Simulation summary

PdFeTe2Se2 [P2/m, monoclinic]
functional: DFT-LDA
volume per atom: 20.9 A^3/atom